Simulation summary

α-quartz SiO2(0001) with 9.7 F per nm², etch step (*O)SiF3 + Cl(g) → *O• + SiClF3(g) (Cl• breaking the last Si-O back bond, from the Si side; once the site has reacted with 1 HF), 1.44 nm² cell
functional: HSE06-D3(BJ)//r²SCAN+rVV10
remark: not checked against measurements
energy of the desorbed gaseous product relative to its adsorbed state: 0.41 eV